TM predicts that the neutral Vac_Si defect in BaNi2Si (P63/mmc) (32-atom cell) has a near-Fermi-level density of states (DOS, window half-width ≈ 0.4 eV) of 0.722 states/eV per atom.

r2SCAN predicts that the (110) surface of Sc2RuNi (Fm-3m) (4.4 Å film) has a mean NN distance of 2.575 Å, a distance between the top and bottom atomic planes of the slab of 2.357 Å and a minimum nearest-neighbour distance of 2.572 Å.

HSE06 predicts that the Al_Mg defect (site 3 of 3) in ordered Mg0.75Zn0.25O (C2/m) (1 in 12) has a calculated max. energy gap near EF of 3.885 eV and a calculated E_gap (HOMO-LUMO) of 0.000 eV.

HSE06 predicts that the (010) surface of Bi3SbSe6 (P21/m) (8.2 Å film) has a valence band maximum below the vacuum level of 5.67 eV.

r2SCAN predicts that Sc7Sn2Te2 (Imm2) has an average volume per atom of 24.2 Å³/atom.

r2SCAN predicts that the neutral Vac_C defect (site 5 of 5) in ordered Ta0.5Nb0.5C (P-1) (32-atom cell) has an average displacement of first-nearest-neighbor atoms away from the defect site of 0.058 Å and a maximum host-atom displacement of 0.074 Å.

r²SCAN+D3(BJ) gives the Pt2AgCu4(11-20) surface (R3m) (4.0 Å film) a work function Φ of 4.73 eV.

r2SCAN predicts that the RuTlF6(11-20) surface (R-3m) (11.6 Å film) has an electron affinity (EA) of 6.87 eV.

AM05 gives the Sr_Bi defect in Bi2Si3O9 (P63/m) (1 in 4) (remark: doubtful: it includes the strain energy of another functional's geometry) a ΔE_sub of -2.20 eV.

optB88-vdW predicts that the GaAl5(11-20) surface (P-6m2) (8.5 Å film) (remark: doubtful) has a near-Fermi-level density of states (DOS, window half-width ≈ 0.2 eV) of 0.363 states/eV per atom.

r2SCAN gives a neutral Mn vacancy in MnCo4In (F-43m) (24-atom cell) a near-Fermi-level density of states (DOS, window half-width ≈ 0.4 eV) of 0.831 states/eV per atom, a DOS spin polarization near EF of -58.76 %, a M_tot per cell of 39.78 μB and a highest spin magnetic moment among all atomic sites of 3.854 μB.

SOGGA gives ordered GaAs0.5Sb0.5 (P21) a near-Fermi-level density of states (DOS, window half-width ≈ 0.4 eV) of 0.391 states/eV per atom.

MS-B86bl gives Ag substituting for Ir in Mg2IrAl3 (R-3m) (1 in 8) (remark: doubtful: it includes the strain energy of another functional's geometry) a ΔE_sub of 1.76 eV.

r²SCAN+D3(BJ) gives a neutral vanadium-on-niobium antisite defect (site 2 of 2) in Nb2WVS8 (Pmm2) (24-atom cell) an average displacement of first-nearest-neighbor atoms away from the defect site of -0.055 Å and a maximum host-atom displacement of 0.057 Å.

r2SCAN gives the Cu_Pt defect in cesium tetrachloroplatinate (P4/mmm) (1 in 4) a calculated E_gap (HOMO-LUMO) of 1.038 eV.

LDA predicts that the F_O defect in Y4O (Pm-3m) (1 in 8) (remark: doubtful: it includes the strain energy of another functional's geometry) has a ΔE_sub of 0.92 eV.